Calculated properties

[r²SCAN] ordered Zr0.25Hf0.75Si in Pm: formation energy = -0.89 eV atom⁻¹
[PBEsol+D3(BJ)] Li4AgCuSb2 in R3m (remark: doubtful: it includes the strain energy of another functional's geometry): formation energy = -0.46 eV atom⁻¹
[PBE+U] LiNi3F7 in C2/c: formation energy = -2.38 eV atom⁻¹
[LDA] Sn5CdO6 in Pm (remark: doubtful: it includes the strain energy of another functional's geometry): formation energy = -1.44 eV atom⁻¹
[PET-OMat-S (machine-learned potential)] ZrNbTa2Si4 in Pmmm: formation energy = -0.31 eV atom⁻¹
[PET-OMat-S (machine-learned potential)] CdZn3S3Se in P3m1: formation energy = -0.73 eV atom⁻¹
[vdW-DF-C09] Pt3Ni3Sn2 in P-4m2: formation energy = -0.29 eV atom⁻¹
[GGA-PBE] Pb2HfRuO6 in Fm-3m: formation energy = -1.78 eV atom⁻¹